Simulation summary

According to r²SCAN, FeMnSi$_{5}$ [Cmcm, No. 63] has a cell volume per atom of 13 Å3/atom.
At the r²SCAN level, Ag$_{2}$NiZr [P4/nmm, No. 129] shows a cell volume per atom of 17 Å3/atom.
According to r²SCAN, Mg$_{3}$S$_{4}$Zn [P-43m, No. 215] has a cell volume per atom of 22 Å3/atom.
According to r²SCAN, N$_{4}$TaTbTi [P2$_{1}$/c, No. 14] has a cell volume per atom of 11 Å3/atom.